Simulation summary

DFT (LDA) gives a (0001)-oriented Pt2Ni surface [P-3m1] (t_film = 19.4 Å) a mean density of states in a window of roughly ±0.2 eV centred on EF of 1.684 states/eV per atom, a degree of spin polarisation around EF of -44.87 % and a largest single-site spin moment (m_max) of 0.854 μ_B. DFT (r2SCAN) gives the (11-20) surface of AlBN2 [R3m] (4.3 Å film) an E_vac − E_VBM of 5.0 eV.